DFT results

cubic LuTl₃ (Pm3̄m) by WC => energy of formation -0.2 eV per atom
rhombohedral In₂NAs (R3m) by DFT (PBE) (remark: without LO-TO splitting) => top optical phonon 455 cm⁻¹
Cr2Pt2SnSb (R3m) by PET-OMat-S (machine-learned potential) (remark: not the ground state; without LO-TO splitting) => top optical phonon 178 cm⁻¹
monoclinic Ta₂V₂CN₃ (C2/m) by DFT (PBE) => volume 10 Å³ per atom
tetragonal Na₆CoO₄ (P4₂/nmc) by r2SCAN meta-GGA => net moment 0.3 μB per atom
rhombohedral GeBiGaTe₄ (R3m) by DFT-LDA (remark: doubtful: it includes the strain energy of another functional's geometry) => energy of formation -0.1 eV per atom
TiVO4 (Cmmm), +1.5% biaxial strain in the (100) plane by r2SCAN meta-GGA => net moment 0.2 μB per atom
monoclinic Co₂NiSi₆ (C2/m), ordered C2/m structure by r2SCAN meta-GGA => density of states within about 0.4 eV of the Fermi level 0.217 states/eV per atom